- rearranged, initially bare β-Si3N4(0001) with 0.7 N/nm² each replaced by 3 Cl, 1.50 nm^2 surface supercell: r2SCAN+rVV10 (remark: a rebuilt layer, which a real surface needn't reach) highest occupied level of the slab's upper half (relative to vacuum) -6.54 eV, lowest unoccupied level of the slab's upper half (relative to vacuum) -3.39 eV
- AlN(10-10), with one NH2 on each top Al and one H on each top N, after replacing 2.2 NH2 per nm² by F, 0.93 nm^2 surface supercell: r2SCAN+rVV10 highest occupied level of the slab's upper half (relative to vacuum) -5.84 eV, lowest unoccupied level of the slab's upper half (relative to vacuum) -1.31 eV